r2SCAN+rVV10 run on bare α-quartz SiO2(0001), closed by siloxane bridges, reaction SiMe3(NMe2) → SiMe3* + NMe2* (dissociative adsorption), 1.44 nm² supercell (remark: may be largely strain) finished: new Si-O bond length in the product = 1.67 angstrom, new N-Si bond length in the product = 1.72 angstrom
r2SCAN+rVV10 run on the 180° domain wall on (010) in polar orthorhombic (Pca21) HfO2, with the tetragonal pattern kept and the polar layers shifted by half a cell, strained across the polar axis by 0% along a and -3% along b (remark: not checked against measurements) finished: domain wall formation energy per unit area = 501.9 mJ/m², barrier for rigid one-step wall motion, O staying in its cation tetrahedron = 94.7 mJ/m², intrinsic coercive field for rigid wall motion at 0 K, with O atoms staying within their cation tetrahedra = 4.6 MV/cm, polarization discontinuity across the wall, O retained in its cation tetrahedron = 118.8 μC cm⁻², expansion normal to the domain wall = 13 pm
RPBE run on WSi₂ [#139], Cu_{Si} defect (remark: not checked against measurements) finished: defect formation energy relative to the lowest-energy Cu site at the W-rich limit where a native defect becomes spontaneous = 0.00 eV, defect formation energy relative to the lowest-energy Cu site at the Si-rich limit where a native defect becomes spontaneous = 1.99 eV, relative formation energy of Cu (most stable site = 0) at chemical potentials midway between the two limits = 0.00 eV
ωB97X-D3(BJ) run on gas-phase reaction RuCp2 + Si(OH)4 → Ru(OSi(OH)3)Cp + CpH, second reactant: a molecular model of a silanol, in a model with no Si-H; surface modeled: silica finished: distance between the Ru and C atoms of the reacting bond in the first reactant = 2.17 angstrom, Ru–C Mayer bond order in the first reactant (reacting bond) = 2.44, Hirshfeld charge of Ru in the first reactant = 0.30 e, reacting H-O bond distance in reactant 2 = 0.96 angstrom, H–O Mayer bond order in the second reactant (reacting bond) = 0.94
r2SCAN+rVV10 run on SiH₃(NiPr₂) adsorbed on clean Si(100)-(2×2), primitive cell, buckled dimers, adsorbed as the whole molecule, 0.85 per square nanometre (remark: at best metastable, as a reacted form is lower in r2SCAN+rVV10) finished: E_def(surface) = 0.11 eV, adsorbate distortion energy = 0.25 eV, interaction energy of the deformed adsorbate and surface = -1.51 eV, nonlocal dispersion contribution to the adsorption energy = -0.41 eV
harmonic transition-state theory on r2SCAN+rVV10//rev-vdW-DF2 run on splitting of chemisorbed CH₃NHCH₂ into adsorbed CH₃NHCH and a hydrogen adatom on Si-terminated CoSi₂(111) (remark: the same calculation in rev-vdW-DF2 missed its lab check on barriers) finished: 200 °C forward rate constant, log10(k/s⁻¹) = 9.1, 300 °C forward rate constant, log10(k/s⁻¹) = 10.0, 400 °C forward rate constant, log10(k/s⁻¹) = 10.6, log10 kb (s⁻¹ per site, unit coverages) at 300 °C = 9.9
r2SCAN ΔSCF on r2SCAN+rVV10 geometries run on pristine Ru(0001), Si atom (in C2H6Si; bonded to 2 C, and to 3 Ru of the surface) of the adsorbed product of the step SiMe3* → SiMe2* + Me* (earlier: SiMe3(NMe2) dissociates at its bond to NMe2), θ = 0.99 nm⁻² (remark: not checked against measurements; the product may have lower forms) finished: core-level Si 2p3/2 binding-energy shift (relative to Si bonded to N and 3 C in gaseous SiMe3(NMe2), after adding the adsorbate-free surface's work function) = -1.71 eV, initial-state part of the Si 2p3/2 shift (relative to Si bonded to N and 3 C in gaseous SiMe3(NMe2), after adding the adsorbate-free surface's work function) = 1.55 eV, final-state (screening) part of the Si 2p3/2 shift (relative to Si bonded to N and 3 C in gaseous SiMe3(NMe2), after adding the adsorbate-free surface's work function) = -3.26 eV
DD-PBE0 + transition-state theory with r2SCAN prefactors run on oxygen vacancy in amorphous In–Ga–O (In:Ga = 3:1), simulation cell of 180 atoms, sample ID 3 (remark: a learned potential made the glass; not checked against measurements) finished: log10 of the defect diffusion coefficient in cm²/s at 200 °C, with the Fermi level at the CBM and trapping at charge 0 = -14.9, log10 of the defect diffusion coefficient in cm²/s at 300 °C, with the Fermi level at the CBM and trapping at charge 0 = -12.5
hybrid DFT (HSE06) run on 4H-SiC [#186], (B_{C} + Fᵢ) complex, most stable configuration of each charge state (remark: a charge isn't stable at this strain; not checked against measurements) finished: Fermi level above EV at which the stable charge state changes between +1 and 0, with +2% biaxial strain in the (001) plane = 0.504 eV
r2SCAN on r2SCAN+rVV10 geometries run on amorphous SiOₓ with x = 1.5 (modelled as Si44O66), reaction Si-Si + H2O → Si-OH + H-Si of one molecule with one Si-Si bond, at one 2.33 Å bond picked as typical, with the attacked Si bonded to 3 O and 1 Si, and the leaving Si to 1 O and 3 Si at angles of 104°, 108° and 114° to the bond (remark: not checked against measurements; the glass is a bond-switching model) finished: energy of the pre-reaction complex relative to the gas-phase molecule and the bare glass = -0.25 eV
r2SCAN ΔSCF on r2SCAN+rVV10 geometries run on clean (110)-oriented NiAl surface, C atom (bonded to 2 O and C) of intact adsorbed EtCOOH, θ = 1.08 nm⁻² (remark: not checked against measurements) finished: C 1s binding energy shift relative to C bonded to 2 O and C in gas-phase propionic acid, after adding the work function of the adsorbate-free surface = -2.36 eV, initial-state part of the C 1s shift (relative to C bonded to 2 O and C in gaseous EtCOOH, after adding the adsorbate-free surface's work function) = 2.11 eV, final-state (screening) part of the C 1s shift (relative to C bonded to 2 O and C in gaseous EtCOOH, after adding the adsorbate-free surface's work function) = -4.47 eV
DFT (r2SCAN) run on B-doped SiGe (F-43m, 3.7×10²⁰ cm⁻³, 1.56% of Si sites substituted), atomically ordered alloy, neutral dopants on a regular lattice, r2SCAN cell of the dopant-free crystal, SOC off (remark: the same calculation in HSE06 missed its lab check) finished: hole optical mass = 0.299 mₑ, ωp (unscreened) = 1.30 eV
LAK on r2SCAN geometries run on InGaZnO₄ in a low-density amorphous state at 5.53 g/cm³, O atom (bonded to 1 In and 2 Ga; 2.99 Å from the defect) at an O vacancy (charge 0; the missing O was bonded to 1 In and 2 Ga; nearest metals Ga at 1.6 Å, In at 1.7 Å, Ga at 2.5 Å, Zn at 3.0 Å and Ga at 3.5 Å) (remark: such values missed their lab check; a learned potential made the glass) finished: oxygen-17 quadrupolar coupling C_Q = 3.48 MHz
transition-state theory on ωB97M-V//r2SCAN+rVV10 run on β-Si3N4(0001) with 6.0 NH2 and 6.0 NH per nm², reaction N-SiH2Cl* + NH3 → N-SiH2(NH2)* + HCl (co-reactant's ligand exchange; following N-H* + SiH2Cl2 → N-SiH2Cl* + HCl; the grafted Si is bonded to one NH of the surface), 1.50 nm² cell (remark: r2SCAN+rVV10 missed its lab check on barriers; the products lie above the transition state) finished: log10 of the reaction rate per free site in s⁻¹ from the gas at 1 Torr and 100 °C = -1.9, log10 of the reaction rate per free site in s⁻¹ from the gas at 1 Torr and 200 °C = -1.0, log10 of the reaction rate per free site in s⁻¹ from the gas at 1 Torr and 300 °C = -0.4, log10 of the reaction rate per free site in s⁻¹ from the gas at 1 Torr and 400 °C = 0.0, log10 of the surface reaction rate constant in s⁻¹, starting from the adsorbed state, at 100 °C = 4.6, log10 of the surface reaction rate constant in s⁻¹, starting from the adsorbed state, at 200 °C = 6.1
r2SCAN with semicore states run on amorphous phase of In-Ga-Zn-O with 2:1:3 cation stoichiometry, O atom (bonded to 1 In and 3 Zn at 1.94 to 2.13 Å), defect-free, melt-quenched sample 2 (remark: such values missed their lab check; a learned potential made the glass) finished: oxygen-17 quadrupolar coupling C_Q = 1.70 MHz
r2SCAN+rVV10 run on a free-standing (111) film of 5 cation layers cut from polar orthorhombic (Pca21) Hf0.5Zr0.5O2, polar axis c, Hf and Zr in alternate planes, with 1 × (O replaced by N on the positive face and O replaced by F on the negative face) per 45 Å² cell (remark: not checked against measurements) finished: average bond length of 2-fold coordinated F at the negative polar surface = 2.17 angstrom, average Bader charge of F bonded to 2 cations at the negative polar face = -0.78 e, average bond length of 2-fold coordinated O at the negative polar surface = 1.99 angstrom, average Bader charge of O bonded to 2 cations at the negative polar face = -1.26 e, average bond length of 3-fold coordinated O at the negative polar surface = 2.15 angstrom, average Bader charge of O bonded to 3 cations at the negative polar face = -1.33 e